{"formula": "Fe2LaC2", "sg": "I4/mmm, #139", "case": "+1.5% isotropic strain within the (001) plane", "xc": "MS1", "density of states within about 0.2 eV of the Fermi level [states/eV per atom]": 0.580, "energy relative to the unstrained cell [meV/atom]": 2.879, "mean in-plane stress, positive in tension [GPa]": 3.095}
{"formula": "Nb2ZrSi2", "sg": "P4/mbm, #127", "xc": "BEEF-vdW", "density of states within about 0.2 eV of the Fermi level [states/eV per atom]": 0.270}
{"formula": "Nb6MoW3", "sg": "Amm2", "xc": "r2SCAN", "density of states within about 0.2 eV of the Fermi level [states/eV per atom]": 0.800}
{"formula": "AgAlTe2", "sg": "Pmn21", "case": "+0.8% biaxial strain in the (100) plane", "xc": "rev-vdW-DF2", "density of states within about 0.2 eV of the Fermi level [states/eV per atom]": 0.033, "energy relative to the unstrained cell [meV/atom]": 0.819, "mean in-plane stress, positive in tension [GPa]": 0.521}
{"formula": "AgCu2Y3", "sg": "P4/mmm, #123", "xc": "r2SCAN+D3(BJ)+SOC", "density of states within about 0.2 eV of the Fermi level [states/eV per atom]": 0.544}
{"formula": "Pt2TiS2Se4", "sg": "P3m1, #156", "case": "under 4 GPa pressure", "xc": "optB88-vdW", "density of states within about 0.2 eV of the Fermi level [states/eV per atom]": 0.269}
{"formula": "CdNi6Ta", "sg": "P4/mmm, #123", "xc": "BEEF-vdW", "density of states within about 0.2 eV of the Fermi level [states/eV per atom]": 0.915}
{"formula": "Pb2FeNbO6", "sg": "P4/mmm", "xc": "r2SCAN", "density of states within about 0.2 eV of the Fermi level [states/eV per atom]": 0.115, "spin polarisation near the Fermi level [%]": -59.27, "largest spin moment on one atom [μB]": 3.992, "experimental value": "PbFe0.5Nb0.5O3 (alloy, rhombohedral perovskite, R3): ordered moment = 0.8 μB (polycrystal, for Fe, 77 K, neutron diffraction)"}
{"formula": "CrB-type molybdenum monoboride", "case": "(100)-plane biaxial strain: +3.6%, cell clamped out of plane", "xc": "revTPSS", "density of states within about 0.2 eV of the Fermi level [states/eV per atom]": 0.495, "mean Fermi velocity [10⁵ m/s]": 5.496, "energy relative to the unstrained cell [meV/atom]": 58.60, "mean in-plane stress, positive in tension [GPa]": 23.59}
{"formula": "In4AuNi3", "sg": "Im-3m, #229", "xc": "HSE12", "density of states within about 0.2 eV of the Fermi level [states/eV per atom]": 0.207}
{"formula": "Mo2SnS6", "sg": "P-3m1", "xc": "LAK", "density of states within about 0.2 eV of the Fermi level [states/eV per atom]": 0.272}
{"formula": "α-tin", "sg": "Fd-3m, #227", "case": "(001)-plane biaxial strain: +2.4%, cell clamped out of plane", "xc": "LDA", "density of states within about 0.2 eV of the Fermi level [states/eV per atom]": 0.091, "energy relative to the unstrained cell [meV/atom]": 11.09, "mean in-plane stress, positive in tension [GPa]": 2.107}
{"formula": "ordered Hf0.5Ti0.5Au", "sg": "P4mm, #99", "case": "-2.25% isotropic strain within the (001) plane", "xc": "r2SCAN+D3(BJ)-ATM", "density of states within about 0.2 eV of the Fermi level [states/eV per atom]": 0.477, "mean Fermi velocity [10⁵ m/s]": 4.756, "energy relative to the unstrained cell [meV/atom]": 11.15, "mean in-plane stress, positive in tension [GPa]": -4.281}
{"formula": "In2Zr2N", "sg": "R-3m, #166", "xc": "r2SCAN", "density of states within about 0.2 eV of the Fermi level [states/eV per atom]": 0.435}
{"formula": "Al3ZnZr2", "sg": "R-3m, #166", "xc": "r2SCAN", "density of states within about 0.2 eV of the Fermi level [states/eV per atom]": 0.453, "Drude plasma energy (mean over directions) [eV]": 2.737, "Drude plasma energy (in the basal plane) [eV]": 2.791, "Drude plasma energy (along c) [eV]": 2.627, "resistivity times mean free path, ρλ (mean over directions) [10⁻¹⁶ Ω m²]": 24.12, "resistivity times mean free path, ρλ (in the basal plane) [10⁻¹⁶ Ω m²]": 23.31}
{"formula": "Ga2PtRh3", "sg": "P2/m, #10", "case": "+3% isotropic strain within the (001) plane", "xc": "TM", "density of states within about 0.2 eV of the Fermi level [states/eV per atom]": 0.735}
{"formula": "Ti3S2Se3Te", "sg": "P3m1", "xc": "rVV10", "density of states within about 0.2 eV of the Fermi level [states/eV per atom]": 0.387}
{"formula": "Al2GaN2Sb", "sg": "I-4m2, #119", "xc": "MS1", "density of states within about 0.2 eV of the Fermi level [states/eV per atom]": 0.418}
{"formula": "Cu2AuZn5", "sg": "I4/mmm, #139", "case": "at the lattice parameters of Pd5AuCu2", "xc": "HSE12s", "density of states within about 0.2 eV of the Fermi level [states/eV per atom]": 0.238}
{"formula": "ZnLiRbF6", "sg": "P312, #149", "xc": "HISS", "remark": "doubtful: a missing or small moment may come from starting with too little spin, or none", "density of states within about 0.2 eV of the Fermi level [states/eV per atom]": 0.955}
{"formula": "Al2Pt2LaSc", "sg": "P-3m1, #164", "xc": "BLYP", "density of states within about 0.2 eV of the Fermi level [states/eV per atom]": 0.806}
{"formula": "Pt2RuV", "sg": "P4/mmm, #123", "case": "at the lattice parameters of VFePt2", "xc": "r2SCAN", "density of states within about 0.2 eV of the Fermi level [states/eV per atom]": 0.989, "mean Fermi velocity [10⁵ m/s]": 3.084}
{"formula": "In3Mo2Sb", "sg": "Fmm2, #42", "xc": "HISS", "density of states within about 0.2 eV of the Fermi level [states/eV per atom]": 0.195}
{"formula": "Ni2Zn3Y", "sg": "Cmmm, #65", "xc": "PBEsol", "density of states within about 0.2 eV of the Fermi level [states/eV per atom]": 0.575, "shear modulus (Hill average) [GPa]": 55.67, "Young's modulus (Hill average) [GPa]": 144.8, "Poisson's ratio (Hill average)": 0.300, "longitudinal speed of sound in a polycrystal [km/s]": 5.093, "transverse speed of sound in a polycrystal [km/s]": 2.721}
{"formula": "Hf2Ti3Ir", "sg": "R-3m", "xc": "r2SCAN", "density of states within about 0.2 eV of the Fermi level [states/eV per atom]": 1.253}
{"formula": "SnAgLu2", "sg": "Fm-3m, #225", "case": "at the lattice parameters of Y2AgSn", "xc": "r2SCAN", "density of states within about 0.2 eV of the Fermi level [states/eV per atom]": 0.867, "mean Fermi velocity [10⁵ m/s]": 3.866, "Drude plasma energy (mean over directions) [eV]": 4.156, "resistivity times mean free path, ρλ (mean over directions) [10⁻¹⁶ Ω m²]": 13.48}
{"formula": "Ni2LiSi", "sg": "Fm-3m, #225", "xc": "HSE06", "density of states within about 0.2 eV of the Fermi level [states/eV per atom]": 0.414, "mean Fermi velocity [10⁵ m/s]": 7.183}
{"formula": "Mn5Si", "sg": "Cmmm", "case": "at 6 GPa", "xc": "PBEsol", "density of states within about 0.2 eV of the Fermi level [states/eV per atom]": 1.201, "spin polarisation near the Fermi level [%]": 39.21, "largest spin moment on one atom [μB]": 2.056}
{"formula": "Sn2Hf", "sg": "Cmcm, #63", "case": "-1.5% isotropic strain within the (001) plane", "xc": "r2SCAN+rVV10", "density of states within about 0.2 eV of the Fermi level [states/eV per atom]": 0.333}
{"formula": "AgSr2", "sg": "I4/mmm, #139", "case": "at the lattice parameters of Ba2Ag", "xc": "r2SCAN", "remark": "doubtful", "density of states within about 0.2 eV of the Fermi level [states/eV per atom]": 1.001}
{"formula": "AuNb2C", "sg": "R-3m, #166", "case": "+1.5% isotropic strain within the (10-10) plane", "xc": "LDA", "density of states within about 0.2 eV of the Fermi level [states/eV per atom]": 0.482, "mean Fermi velocity [10⁵ m/s]": 4.852, "energy relative to the unstrained cell [meV/atom]": 7.441, "mean in-plane stress, positive in tension [GPa]": 5.611}
{"formula": "Zr3WN4", "sg": "Pmm2", "xc": "TM", "density of states within about 0.2 eV of the Fermi level [states/eV per atom]": 0.390}